[harmonic phonons in HSE06 (as a correction to r2SCAN's)] SrCu₂O₂ (#141): HSE06 mean phonon frequency ⟨ω⟩ = 248 cm^-1, HSE06 zero-point energy = 46.1 meV per atom, minimum HSE06 phonon frequency at q-points that double the primitive cell (imaginary shown as negative) = 54.9 cm^-1, maximum phonon frequency (HSE06) = 645 cm^-1